First-principles data

Cu4Zn3Ga (space group P4/mmm) was studied in r²SCAN, where its magnetic moment per atom equals 0.00 μB per atom.
In the lab, CoGa2O4 (Fd-3m) shows an optical gap of 3.55 eV (single crystal, melt-grown bulk, ellipsometry). Within r²SCAN+U, normal spinel cobalt gallate is found to have a calculated band gap E_g of 2.64 eV.